Simulation summary

r2SCAN run on Ba2Ag(PO4)2 in P21/c, No. 14 finished: maximum magnetic moment on an individual atom = 0.37 μB, magnetic polarization J = 0.00 T, magnetic energy difference ΔE = E_other − E_FM (lowest-energy other order) = -55 meV per magnetic atom
r²SCAN+U run on titanium technetium oxide (Ti2TcO6) in P42/mnm, No. 136 finished: maximum magnetic moment on an individual atom = 1.66 μB, magnetic polarization J = 0.00 T, magnetic energy difference ΔE = E_other − E_FM (lowest-energy other order) = -18.6 meV per magnetic atom
r²SCAN+rVV10 run on Th3IrO4H5 in P4/mmm, No. 123 (remark: the magnetic order is undecided) finished: maximum magnetic moment on an individual atom = 0.06 μB, magnetic polarization J = 0.00 T, spin polarization ratio at the Fermi energy (absolute value) = 0.00 %, magnetic energy difference ΔE = E_other − E_FM (lowest-energy other order) = -1.9 meV per magnetic atom
r2SCAN run on calcium rhodium silicide (Ca2RhSi) in P4/nmm, No. 129 finished: maximum magnetic moment on an individual atom = 0.04 μB, magnetic polarization J = 0.02 T, spin polarization ratio at the Fermi energy (absolute value) = 18 %